DFT results

Formula & Symmetry & System & Functional & Remark & WF [eV] \\
\hline
Hf2TiN & Immm & (010) surface, 4.1 Å film & r²SCAN+SOC & - & 3.3 \\
Ti5Ni3 & P4/mmm & (110) surface, 10.5 Å film & LDA & - & 3.9 \\
Ni$_2$In$_2$Bi & P3m1 & (11$\bar{2}$0) facet, 8.8 Å thick film & HSE06 & - & 4.1 \\
Ag$_3$Cu & P$\bar{6}$m2 & (11$\bar{2}$0) facet, 8.4 Å thick film & r²SCAN+D4 & - & 4.1 \\
MnFe$_2$Co$_8$Ni & Cmm2 & (010) facet, 5.2 Å thick film & r2SCAN & - & 4.5 \\
NbWMo$_4$ & Cmm2 & (100) facet, 7.9 Å thick film & mBEEF & - & 3.9 \\
HfNbMn$_2$ & Fm$\bar{3}$m & (110) facet, 8.7 Å thick film & r2SCAN & doubtful & 4.4 \\
La3Rh2PtSn3 & P-62m & (10-10) surface, 6.5 Å film & HSE06 & - & 2.4 \\
MgFeIr2 & Fm-3m & (110) surface, 8.5 Å film & LDA & - & 4.4 \\
FeGaGe & Fddd & (010) facet, 6.4 Å thick film & PBEsol & - & 4.3 \\
Bi$_2$InSbTe$_6$ & - & (010) film, ~10 Å thick, indexed on the ordered crystal's axes & PBEsol & - & 4.3 \\
AgCuAu$_2$Sn$_2$ & Immm & (001) facet, 6.8 Å thick film & r2SCAN & doubtful & 4.4 \\